DFT results

Calculations on Sr on Hf's site in monoclinic HfO2 (P21/c) (charge -1, spin 1/2, about C1 symmetry) with PBEsol on HSE06 geometries (remark: this charge is never the stable one) yield a net unpaired spin on all hafnium atoms combined of -0.01 electrons, a net unpaired spin on all oxygen atoms combined of 1.00 electrons and a net unpaired spin on all strontium atoms combined of 0.02 electrons.